Simulation summary

Within r²SCAN, triclinic Sb₂OSeS (P1) is found to have a ΔE_f of -0.7 eV/atom. trigonal BaSr₂Al₂MoO₉ (P3̄m1) was studied in r2SCAN+D3(BJ)-ATM, where its average electron effective mass equals 1.11 m_0. tetragonal Ba₃Ti₂S₆ (I4/mmm) ((001)-plane biaxial strain: +1%) was studied in r²SCAN (remark: doubtful), where its elastic strain energy equals 2.111 meV per atom and its mean in-plane normal stress in the tension-positive convention equals 1.287 GPa. Within SCAN, V2CuAl (I4/mmm) is found to have a density of states N(E) averaged over approximately E_F ± 0.2 eV of 0.665 states/eV per atom and a mean Fermi velocity ⟨v_F⟩ of 3.739 10⁵ m/s. orthorhombic La₂Ni₂Al (Immm) was studied in LDA+U, where its density of states N(E) averaged over approximately E_F ± 0.2 eV equals 0.798 states/eV per atom. cubic NaAgTe (F4̄3m) was studied in mTASK, where its reciprocal of the direction-averaged inverse hole effective mass equals 0.345 m_0. Within GGA-PBEsol, Nb2BC (Amm2) (on the lattice of V2BC) is found to have a density of states N(E) averaged over approximately E_F ± 0.2 eV of 0.299 states/eV per atom and a mean Fermi velocity ⟨v_F⟩ of 7.522 10⁵ m/s. NbCrCo (Imma) (at 12 GPa) was studied in PET-OMat-S (machine-learned potential), where its lowest zone-center optical phonon frequency (negative if imaginary) equals 137.3 1/cm.